Compound & Symmetry & Functional & Formation energy [eV/atom] \\
\hline
trigonal KHgTlCl$_{6}$ & No. 149 & PET-OMAD-S (machine-learned potential) & -0.99 \\